According to r²SCAN, triclinic CuReF₆ (space group P1̄, No. 2) has an effective mass of electrons of 4.80 m_e.
According to r²SCAN+rVV10, orthorhombic K₄BaP₂S₈ (space group Ibam, No. 72) has an effective mass of electrons of 2.90 m_e.
According to r²SCAN, trigonal KCoAu₃(CN)₆ (space group P312, No. 149) has an effective mass of electrons of 3.50 m_e.
According to r²SCAN+U, MnH2CPO6 (space group C2/m) has an effective mass of electrons of 27.00 m_e.
According to r²SCAN+rVV10, Ag2WS4 (space group I-42m) has an effective mass of electrons of 2.00 m_e.
According to r²SCAN, orthorhombic BaCa₂WN₄ (space group Pbca, No. 61) has an effective mass of electrons of 1.90 m_e.
At the r²SCAN+rVV10 level, triclinic C₈H₁₁NO₃S₂ (space group P1̄, No. 2) shows an effective mass of electrons of 4.40 m_e.
At the r²SCAN level, rhombohedral NaThON (space group R3̄m, No. 166) shows an effective mass of electrons of 0.53 m_e.
According to r²SCAN+rVV10, monoclinic K₂CaThSe₄ (space group P2/m, No. 10) has an effective mass of electrons of 0.82 m_e.
At the r²SCAN level, RbS2AtO8 (space group C2/m) shows an effective mass of electrons of 2.80 m_e.
According to r²SCAN+rVV10, C12H12O6P2 (space group P21/c) has an effective mass of electrons of 4.90 m_e.
At the r²SCAN+rVV10 level, orthorhombic Rb₄BiH (space group Cmcm, No. 63) shows an effective mass of electrons of 0.29 m_e.